Calculations on one In atom adsorbed on Si(111) with each topmost Si atom capped by a single H with GGA-PBEsol (remark: the same calculation in r2SCAN+rVV10 missed its lab check on barriers; a lower site between the capping atoms may have been missed) yield a hopping diffusion barrier E_hop along the lowest-barrier direction of 0.112 eV.
With transition-state theory on r2SCAN+rVV10, we obtain for the reaction [C4H9S]* + Ru(tmm)(CO)3 → [C4H9S]Ru(tmm)(CO)2* + CO (Ru(tmm)(CO)3 = tricarbonyl(trimethylenemethane)ruthenium) at a full inhibitor layer of butanethiol (bound by BuSH → C4H9S* + ½ H2; 5.9 per nm²) on bare Mo(110) surface (supercell area 1.54 nm², p_gas = 10 Pa) (remark: not checked against measurements; from a constrained structure, not a true saddle; other bonds change too; the final products' energy is unknown; with estimated vibrations) a log10 of the net turnover frequency in s⁻¹ at 150 °C, neglecting competing reactions of -38.7, a log10 of the net turnover frequency in s⁻¹ at 250 °C, neglecting competing reactions of -31.8 and a log10 of the net turnover frequency in s⁻¹ at 350 °C, neglecting competing reactions of -27.2.
With r2SCAN+rVV10, we obtain for the (100) surface of anatase (I41/amd) TiO2 (with water at a chemical potential of -1.0 eV from a free molecule's energy at 0 K, lowest termination found) (remark: not checked against measurements) a water coverage of 5.6 H2O per nm².
With LDA, we obtain for monoclinic P21/c Hf0.5Zr0.5O2 (epitaxially strained to the (111) plane of the polar phase at 0% biaxial strain, in its own lowest-energy orientation, single Hf16Zr16O64 SQS) (remark: not checked against measurements; the monoclinic phase is strongly distorted) a shortest pseudocubic lattice parameter of 5.030 Å, an intermediate axis length of the pseudocubic unit cell of 5.137 Å and a long-axis lattice parameter of the pseudocubic cell of 5.339 Å.
Calculations on an N atom (in C6H19HfN4; bonded to 2 H and N, and to Si of the surface) of the adsorbed product of the step O-Hf(NEtMe)3* + N2H4 → O-Hf(NEtMe)2(NHNH2)* + HNEtMe (earlier: Hf(NEtMe)4 binds at O-H and loses NEtMe as HNEtMe) on (101) face of alpha-cristobalite SiO2 carrying 4.9 hydroxyls per square nanometre as single silanols (surface concentration Γ = 0.61 nm⁻²) with r2SCAN on r2SCAN+rVV10 geometries (remark: the product may have lower forms) yield a ground-state q_Bader(N) of -0.90 e, a Bader charge of N with the core hole (hole charge included) of -0.99 e and a change in adsorbate Bader electron population from the ground state to the core-hole state (overestimates electron transfer) of 0.15.
With rev-vdW-DF2 with HSE06 band edges, we obtain for Pt_{i} in ZnInGaO4 [R3m] (chemical potentials referenced to the elemental phases) (remark: a lower state may be missing; not checked against measurements) a formation energy (E_F = E_g/2) of 3.15 eV and a most stable charge state with the Fermi level at midgap of 2 e.
Calculations on a 2-atom Co cluster on chlorinated monoclinic HfO2(-111), with 2.3 terminal Cl and 6.9 bridging Cl per nm² (energetically lowest form found, including reactive binding to the surface) with GGA-PBEsol (remark: the same calculation in r2SCAN+rVV10 missed its lab check; it reacts with the surface, and a lower structure may well be missing) yield an E_b = [n E_adatom/slab − E_cluster/slab − (n − 1) E_slab]/n of 0.96 eV, an excess energy per atom relative to the bulk metal of 1.93 eV and an E_b = (E_slab + n E_atom − E_cluster/slab)/n of 3.89 eV.
Calculations on the etch step (*Ge)2Si(OH)2 + H2O(g) + H2O(g) → (*Ge)Si(OH)3 + *GeH + H2O(g) (H2O breaking the Si-Ge back bond, with a second H2O as the proton's relay; once the site has reacted with 1 H2O) on (2×1)-reconstructed Si0.5Ge0.5(100) surface with each dimer atom terminated by one hydrogen atom (Si center, neighbors before reaction O (1.64 Å), O (1.65 Å), Ge (2.38 Å) and Ge (2.39 Å), scission of the 2.38 Å bond, 1.22 nm² cell) with r2SCAN+rVV10 (remark: not checked against measurements; one random arrangement of the alloy) yield an E_coads (both molecules before reaction, negative when bound) of -1.10 eV, a reaction energy ΔE_r (free reactants → free products) of -0.77 eV, an energy change on forming the adsorbed products from the separated reactants of -1.07 eV and a desorption energy of the gas-phase product of 0.30 eV.
With RPBE on r2SCAN+rVV10 geometries, we obtain for Re adatom on porous free-standing graphene lacking one six-atom ring, with 6 in-plane N atoms taking the place of the rim atoms (remark: the same calculation in r2SCAN+rVV10 missed its lab check; a second code binds it more weakly) an E_b at the lowest-energy site, relative to the free atom (positive = bound) of 3.64 eV.
Calculations on SiH2(OSiH3) → SiH(OSiH3) + H (gas phase) with ωB97M-V//ωB97X-D3(BJ) (remark: not checked against measurements) yield a D_0 of 2.29 eV.
Calculations on fluorine adatom on the (0001) surface of ruthenium with detailed balance with unit sticking on rev-vdW-DF2 (remark: this method missed its lab check on binding energies) yield a log10 k_des(200 °C) in s⁻¹ of -30.8, a log10 k_des(300 °C) in s⁻¹ of -22.9 and a log10 k_des(400 °C) in s⁻¹ of -17.4.
With r²SCAN, we obtain for P at the symmetric Σ9 (221)[1-10] tilt GB in Rh (fcc) (interstitial, 4.62 solute atoms/nm²) a closest P-Rh approach of 2.24 Å, a minimum P-P distance of 2.69 Å, a q_Bader(P solute) of 0.18 e and an expansion normal to the boundary relative to the clean boundary of 0.41 Å.
With rev-vdW-DF2, we obtain for an adlayer of EtCp on Al-terminated RuAl(100) (1.07 nm² cell) (remark: not checked against measurements) an adlayer formation energy per adsorbate at 0.9/nm², with gaseous CH4 and H2 as reference states of 5.77 eV, an adlayer formation energy per adsorbate at 1.9/nm², with gaseous CH4 and H2 as reference states of 5.72 eV, an adlayer formation energy per adsorbate at 2.8/nm², with gaseous CH4 and H2 as reference states of 5.75 eV and an adlayer formation energy per adsorbate at 3.7/nm², with gaseous CH4 and H2 as reference states of 6.13 eV.
With r²SCAN, we obtain for a free-standing 0.42 nm diameter [100] nanowire of CoSi2 [Fm-3m] (wire stoichiometry Co2Si4, 6 atoms in the 1D unit cell, temperature 300 K, axial current flow) (remark: not checked against measurements; magnetic here, unlike the bulk, perhaps spuriously) a ballistic conductance at E − E_F = -0.2 eV of 1.58 G₀, a ballistic conductance at E − E_F = -0.1 eV of 1.50 G₀, a ballistic conductance at E − E_F = +0.1 eV of 1.30 G₀ and a ballistic conductance at E − E_F = +0.2 eV of 1.49 G₀.
With GGA-PBEsol, we obtain for rutile TiO2–GeO2 with (101) superlattice ordering (fully relaxed P21/c cell, 1/1 cation-plane repeat, ideal rutile coordinate system) (remark: the same calculation in PBEsol on the r2SCAN+rVV10 structure missed its lab check) an aa component of the electronic dielectric tensor of 5.91, an optical dielectric constant along the b axis of 5.92 and an optical dielectric constant along the c axis of 6.75.
Calculations on orthorhombic TaNi3 (r2SCAN-relaxed structure, a < c < b) with GGA-PBEsol yield a Sharvin conductance per unit area through the (111) plane of 0.553 ×10¹⁵ S/m².
Calculations on Ti-doped Pbcn Hf0.5Zr0.5O2 (25 cat.% Ti) (0 GPa, Hf12Zr12Ti8O64 quasirandom supercell, single configuration) with GGA-PBEsol (remark: not checked against measurements) yield a theoretical band gap E_g (counting any defect levels) of 3.26 eV.
Calculations on a slab model of the orthorhombic Pca21 ZrO2 (011) surface (free-standing, 8 cation layers) (polar axis [001], substitutions of 2 F for one O, 1 per side per 38 Å², surfaces named by the polarization before relaxation) with r2SCAN+rVV10 (remark: not checked against measurements; the film left that phase as it relaxed, and what it became depends on the search) yield an excess normal force per unit width per face along the 5.27 Å cell edge (positive in tension) of -1.06 N/m, a surface excess stress per side of the slab, at right angles to the 5.27 Å cell axis (negative if compressive) of 0.44 N/m and an abs. excess shear stress (per face, along the 5.27 Å cell axis) of 0.62 N/m.
Calculations on P on Zr's site at the I2 stacking fault on (0001) in Zr [P63/mmc] with r²SCAN (remark: this method missed its lab check) yield a change in fault energy per 1% of sites, estimated for a dilute random solid solution of -27.1 mJ/m².
With transition-state theory on r2SCAN+rVV10, we obtain for trimethoxy(propyl)silane adsorbed on amorphous Si3N4 with 4.3 NH2 and 4.3 NH per nm² (1.16 nm² cell, gas at 10 Pa) (remark: not checked against measurements; one patch of a glass that a learned potential made; the slab has a lower form) a log10 of the fractional coverage of physisorbed or chemisorbed intact molecules in equilibrium with the gas at 250 °C, not counting reactions of -7.6.
With GGA-PBEsol, we obtain for vacancy-compensated antipolar Pbca-Hf0.5Zr0.5O2 (6.25 cation% La, 3.12 cation% Ti, 1.56% of O sites vacant) (0 GPa, Zr15Hf14La2TiO63 quasirandom supercell, single configuration) (remark: not checked against measurements) a shortest pseudocubic lattice parameter of 5.031 Å, an intermediate axis length of the pseudocubic unit cell of 5.098 Å and a long-axis lattice parameter of the pseudocubic cell of 5.248 Å.
With PBE0-D3(BJ)//ωB97X-D3(BJ), we obtain for gaseous Al(CF3)Cl2 (name: dichloro(trifluoromethyl)aluminium) (remark: not checked against measurements) an EA (vertical) of 0.33 eV, an electron affinity (adiabatic) of 1.70 eV and a negative-ion vertical detachment energy of 2.86 eV.
Calculations on cobalt at the coincidence-lattice interface of copper (111) with the nitrogen-terminated (111) face of TiN (1 solute per 0.66 nm², 4:3 surface unit cell match, twist angle 30°, TiN strain -2.4% and -2.4%) with r²SCAN (remark: not checked against measurements; an idealized interface, with no sites tried inside the TiN) yield a segregation energy at the most stable site, relative to a substitutional site in bulk Cu (negative = favorable segregation) of -0.29 eV.
Calculations on an O atom (bonded to C and Si, and to Ir of the surface; one of 2 alike) of intact adsorbed Si(OEt)4 on pristine Ir(111) (surface concentration Γ = 0.98 nm⁻²) with RPBE ΔSCF on r2SCAN+rVV10 geometries (remark: not checked against measurements) yield a core-level O 1s binding-energy shift (relative to O bonded to C and Si in gaseous Si(OEt)4, after adding the adsorbate-free surface's work function) of 0.12 eV.
With r2SCAN+rVV10, we obtain for polar orthorhombic (Pca21) HfO2 with Al on 3.12% of the cation sites and V on 3.12% of the cation sites (stress-free, one quasi-random Hf30AlVO64 cell, single domain, axis 1 the long one and 3 along the polarization as counted from fluorite) (remark: not checked against measurements) a piezoelectric coefficient e33 of -1.60 C m⁻², a piezoelectric coefficient e31 of -2.56 C m⁻², a piezoelectric coefficient e32 of -1.71 C m⁻², a piezoelectric coefficient e15 of -0.48 C m⁻² and a piezoelectric coefficient e24 of 0.78 C m⁻².
Calculations on WCl5 adsorbed on a full inhibitor layer of (dimethylamino)trimethylsilane (bound by SiMe3(NMe2) + H* → SiC3H9* + C2H7N; 2.7 per nm²) on amorphous Al2O3 with 7.2 OH/nm² (simulation cell cross-section 1.11 nm²) with rev-vdW-DF2//r2SCAN+rVV10 (remark: not checked against measurements; one patch of a glass that a learned potential made; the slab has a lower form) yield an adsorption energy for molecular (undissociated) adsorption, negative if favorable of -0.57 eV.
With r2SCAN-D4/SMD//B3LYP-D4 with no outer waters, we obtain for the complexation reaction [Sb(OH)3] + C6H6O2 ⇌ [Sb(C6H4O2)(OH)(H2O)] + H2O in aqueous medium (ligand, in any protonation state: catecholate) (remark: not checked against measurements, and ωB97M-V/SMD's mean absolute error on binding constants is 8.1 log units) a log10(K_eq) at T = 25 °C of 1.6.
Calculations on Co_{Mg} in MgO [Fm-3m] with r2SCAN with HSE06 band edges (remark: this method missed its lab check) yield a q_max (stable charge states) of 2 e and a lowest thermodynamically stable charge state of -1 e.
With GGA-PBEsol, we obtain for a single W adatom on 2 ML pseudomorphic Ta/W(110) (remark: the same calculation in r2SCAN+rVV10 missed its lab check on metal adatoms; the added element's arrangement is assumed) an adsorption energy referenced to the isolated gas-phase atom (negative if bound) of -6.759 eV.
Calculations on a-In-Ga-Zn-O (In:Ga:Zn = 5:1:6) containing an H_i defect with HSE (remark: a learned potential made the glass; not checked against measurements; only 8 of 28 sites gave a value; in r2SCAN it would probably ionise first at some sites; a larger cell would probably lower r2SCAN's barrier at most sites) yield a std. dev. over sites of the lowest single-hop barrier, H from metal to hydroxyl, charge -1 of 0.22 eV.
Calculations on an adlayer of PF3 on Mo/N-terminated β-Mo2N(001) (1.08 nm² cell) with optB88-vdW//rev-vdW-DF2 (remark: not checked against measurements; a forced packing, past saturation) yield a mean adsorption energy per adsorbate at 6.5 per nm² (negative values mean binding) of -0.97 eV.
Calculations on the gas-phase dissociation PH(iPr)⁺ (rearranged) → P(iPr) + H⁺ with ωB97M-V//ωB97X-D3(BJ) (remark: not checked against measurements) yield a fragmentation energy at 0 K of 9.07 eV.